Simulation summary

r2SCAN, static, by perturbation theory run on CaBeSiO4 (Cc) finished: powder d_eff in the static limit = 0.63 pm/V, maximum co-polarised NLO coefficient d in the static limit = 0.93 pm/V